We ran rMS-RPBEl on Mg₃Ga in Pm3̄m, cubic and found that its calculated band gap is 0.00 eV.
We ran AM05 on Hf₂Ag in I4/mmm, tetragonal and found that its calculated band gap is 0.00 eV.
We ran MVS on YSH in P6₃/mmc, hexagonal (keeping the CeSH lattice) and found that its calculated band gap is 2.37 eV.
We ran HSE on Mg2CdZn2O5 in I-4m2 and found that its calculated band gap is 2.75 eV.
We ran DD-r2SCANH on Be2Cd2ZnHgS6 in Cm and found that its calculated band gap is 2.83 eV.
When IrSi in Pnma, orthorhombic (keeping the NiSi lattice) is calculated with MS-B86bl, the calculated band gap is 0.00 eV.
We ran r²SCAN on Ta₃Cr in P4/mmm, tetragonal (keeping the Ta₃W lattice) and found that its calculated band gap is 0.00 eV.
We ran WC on MgZrIrIn in F4̄3m, cubic ([110] axis strained uniaxially by -3%) and found that its calculated band gap is 0.64 eV.